DFT results

According to HSE06 hybrid DFT, a Si atom (bonded to 1 H at 1.48 Å, 1 O at 1.65 Å and 2 Si at 2.34 Å; 0.5 Å into the Si from the Si/SiO2 interface at the channel's upper face) in a stack of HfO2/SiO2 (La-doped) on Si(001) (remark: one small model of the interface) has a ground-state intrinsic atomic orbital (IAO) charge on the silicon atom of 0.68 e.
According to optB88-vdW//rev-vdW-DF2, CHC/Co(0001) (surface cell area 0.85 nm²) (remark: not checked against measurements) has an integral formation energy per adsorbate at 1.2 nm⁻², CH4(g)/H2(g) references of 2.45 eV, an integral formation energy per adsorbate at 2.4 nm⁻², CH4(g)/H2(g) references of 2.47 eV, an integral formation energy per adsorbate at 3.5 nm⁻², CH4(g)/H2(g) references of 2.50 eV, an integral formation energy per adsorbate at 4.7 nm⁻², CH4(g)/H2(g) references of 2.56 eV, an integral formation energy per adsorbate at 5.9 nm⁻², CH4(g)/H2(g) references of 2.80 eV and an integral formation energy per adsorbate at 7.1 nm⁻², CH4(g)/H2(g) references of 2.93 eV.
At the DFT-LDA level, wurtzite ZnO with Mg on 66.7% of the cation sites ((0001) film at +2% biaxial strain, one quasi-random Mg32Zn16O48 cell) (remark: not checked against measurements) shows an a-axis length of 3.293 angstrom and a lattice constant c of 4.894 angstrom.
According to ωB97M-V/SMD//B3LYP-D4, the first transition state in the aqueous cleavage of the Si-O bond of SiF3-OGe(OH)3 (a cluster model of SiGe's oxide) by water (3 further explicit waters, in pure water, associative path; at this point: Si-O forms) has a Si-O Wiberg bond order (bond to the leaving group) of 0.78, a central Si atomic charge (IAO) of 2.07 e, an IAO charge on the leaving O of -0.99 e and a Si-O WBO (bond being formed) of 0.22.